| compound | case | method | remark | ¹¹⁵In NQCC (C_Q) [MHz] |
|---|---|---|---|---|
| a-InGaZnO$_{4}$ | In atom (bonded to 5 O; to 6 O without the defect; 2.42 Å from the defect) at an O vacancy holding two H (charge 0; as two H on metals; the missing O was bonded to 3 In and 1 Zn; nearest metals In at 2.1 Å, In at 2.3 Å, Zn at 2.3 Å, In at 2.4 Å and Zn at 2.9 Å) | LAK on r2SCAN geometries | such values missed their lab check, which had only other elements; a learned potential made the glass; includes a lasting rearrangement of the glass | -162 |